Computed values

DFT (LDA) run on SiGe3N4O2 (P1) finished: CBM effective mass = 0.41 m₀
WC run on trigonal NbVN2 (P3m1, trigonal), (11-20)-oriented surface, 6.2 Å slab finished: E_vac − E_F = 4.0 eV
PBE+D3(BJ) run on monoclinic ordered SnS0.25Se1.75 (Pm, monoclinic), neutral tin-site vacancy (site 1 of 4), supercell size: 24 atoms, reference: pure elements finished: formation enthalpy = 2.7 eV
DFT (PBE) run on InGaAlSb3 (P3m1), (11-20) surface, 9.0 Å film finished: electron affinity χ = 3.9 eV
PET-OMat-S (machine-learned potential) run on CdGeNAs (P3m1), neutral Ge vacancy, 36-atom cell, from the pure elements finished: formation enthalpy = 3.8 eV
DFT (PBE) run on orthorhombic ordered Ge0.5Si0.5O2 (Cmmm, orthorhombic), (010)-oriented surface, 15.3 Å slab finished: surface formation energy = 1.0 J/m^2
DFT (LDA) run on monoclinic HfTi2WSi8 (Pm, monoclinic) finished: N(E) within ~0.4 eV of E_F = 0.408 states/eV per atom
PBE+D3(BJ) run on monoclinic Ga2O3, (100)-oriented surface, 17.7 Å slab finished: calculated band gap = 2.4 eV; vs observed: bulk Ga2O3 (β, C2/m): optical gap = 4.7 eV (single crystal, (100) face, UV transmission)